First-principles data

At the DFT (r2SCAN) level, a complex of a carbon dopant on a silicon site and an oxygen vacancy in alpha-quartz SiO₂ in P3₂21, trigonal (total spin moment of 1 μB in the +1 charge state and 0 μB in the 0 charge state, with a metastable structure in the 0 charge state) (remark: one charge is never the lowest (negative U)) shows a mass-weighted displacement ΔQ between charge states +1 and 0 of 10.46 amu^½ Å and a maximum atomic displacement between charge states +1 and 0 of 1.16 angstrom.
According to r2SCAN+rVV10, a shorted capacitor of tetragonal (P4mm) BaTiO3 (001) on SrO-ended SrRuO3(001) and under Pt(001) (17 cation planes thick, ending in TiO2, cubic perovskite SrRuO3 and fcc Pt strained to fit the film, abrupt single-domain model, polarized away from the top interface, planes counted from the interface that the polarization points away from) (remark: not checked against measurements) has a mean Bader charge per cation in cation plane 13 of 2.29 e, a mean Bader charge per cation in cation plane 14 of 1.56 e, a mean Bader charge per cation in cation plane 15 of 2.29 e, a mean Bader charge per cation in cation plane 16 of 1.56 e and a mean Bader charge per cation in cation plane 17 of 2.28 e.
At the PBE0-D3(BJ)/SMD//B3LYP-D4 level, H₂PO₄⁻-mediated Si–O bond scission in [Si(OH)₃–OB(OH)₃]⁻ (borosilicate glass cluster model) in water (3 extra explicit H2O, [etchant] = 1 M, associative pathway) (remark: this method missed its lab check; the change with temperature is unreliable; continuum solvation is poor at so high a charge) shows a log10(k_Eyring/s⁻¹) per bond at 80 °C with 1 mol/L etchant of 4.6 and a log10(k_Eyring/s⁻¹) per bond at 160 °C with 1 mol/L etchant of 4.1.
At the optB88-vdW//rev-vdW-DF2 level, CH₂C(O)CCHC* → CHC(O)CCHC* + H* on Ir(100) (remark: the same calculation in rev-vdW-DF2 missed its lab check) shows a barrier height from the adsorbed reactant to the transition state of 0.39 eV.
At the DFT (r2SCAN) level, GaN:Ti (P63mc, [Ti] = 1.2×10²¹ cm⁻³, 2.78% of Ga sites) (periodic array of neutral dopants, undoped r2SCAN lattice, site symmetry m, no SOC) (remark: not checked against measurements; another form is close in energy, and other methods may prefer it; dopant states pin the Fermi level, so the carrier count is an estimate) shows a M_tot per dopant of 0.89 μ_B, a magnetisation projected onto the Ti atom of 0.74 μ_B and a local magnetic moment on the neighbors of Ti of -0.04 μ_B.
According to LAK on r2SCAN geometries, an O atom (bonded to 4 In; 2.96 Å from the defect) at an O vacancy holding two H (charge +2; as one H on metal and a hydroxyl; the missing O was bonded to 1 In and 2 Ga; nearest metals Ga at 2.0 Å, Ga at 2.1 Å, In at 2.4 Å, In at 3.0 Å and Ga at 3.7 Å) in a-InGaO (In:Ga = 2:1) (remark: such values missed their lab check; a learned potential made the glass) has a ¹⁷O QCC (C_Q) of 1.90 MHz.
According to DD-RSH-CAM, Ir on Al's site in InAl3As4 in P-43m (an ordered alloy) (remark: spin-orbit coupling matters here, and is left out; less sure for a partly filled d or f shell) has a (+/0) CTL above the VBM of 0.69 eV, a donor ionization energy (+/0) of 1.57 eV, an acceptor ionization energy (0/−) of 1.45 eV, a (0/−) CTL below the CBM of 0.81 eV, a (−/2−) CTL above the VBM of 1.84 eV and a (−/2−) CTL below the CBM of 0.42 eV.
At the HSE06 at r2SCAN's lattice level, a complex of a cadmium vacancy and a hydrogen interstitial in CdTe (charge state -1, C_3v symmetry) shows a length of the H–Te bond at the defect center in a supercell of 64 lattice sites with single-k-point sampling of 1.664 angstrom.
At the DFT (r2SCAN) level, an O atom (bonded to 1 Ga and 2 Zn; 2.35 Å from the defect) at an O vacancy holding one H (charge -1; as H on metal; the missing O was bonded to 2 Ga and 2 Zn; nearest metals Ga at 1.7 Å, Zn at 2.1 Å, Ga at 2.3 Å, Zn at 2.4 Å and Zn at 2.8 Å) in a-GaZnO (Ga:Zn = 1:1) (remark: such values missed their lab check; a learned potential made the glass; it may ionize in a larger cell; metals trap two of the electrons) shows a ¹⁷O QCC (C_Q) of 4.62 MHz and an electric field gradient asymmetry parameter of 0.62.
At the HSE06 (partly with r2SCAN force constants) + T-matrix and Boltzmann transport level, a phosphorus interstitial in GaN (zero charge, 1 unpaired e⁻, directional avg.) (remark: the same calculation in r2SCAN missed its lab check; leaves out scattering by the defect's spin or reorientation; from a small supercell, whose images affect the defect strongly) shows a κph (T = 300 K, n_def = 1 × 10¹⁷ cm⁻³) of 238 W/(m K), a phonon thermal conductivity at room temperature and a defect density of 1 × 10¹⁸ cm⁻³ of 233 W/(m K), a κ_lat(300 K) at a defect concentration of 1×10¹⁹ cm⁻³ of 195 W/(m K), a κph (T = 300 K, N_def = 1 × 10²⁰ cm⁻³) of 102 W/(m K) and a lattice thermal conductivity κL (300 K, 1e21 defects/cm³) of 36.4 W/(m K).
According to ωB97X-D3(BJ), the transition state for protolytic cleavage in the gas-phase reaction of MoOCl₃ and CH₃CH(CH₃)OH to form MoO(CH₃CH(CH₃)O)Cl₂ plus HCl (S = 1/2 pathway) has a length of the Mo-Cl bond being cleaved of 2.63 angstrom, a MBO of the breaking Mo–Cl bond of 0.47, a length of the H-O bond being cleaved of 1.54 angstrom, a MBO of the breaking H–O bond of 0.13, a length of the forming Mo–O bond of 1.93 angstrom and a Mayer bond order (MBO) of the Mo–O bond being formed of 0.73.
At the DD-r2SCAN level, a complex of a barium dopant on a hafnium site and a fluorine dopant on an oxygen site in m-HfO₂ (at the O site with 3 Hf neighbors (average distance 2.08 Å), spin moment 1 μB in the 0 charge state and 0 μB in the -1 charge state) (remark: one charge is never the lowest (negative U); the host also self-traps holes; such values missed their lab check) shows a vertical PL energy, valence band hole captured by the defect at q = -1 of 0.52 eV and a vertical photoionisation energy for hole release from charge state 0 of 3.53 eV.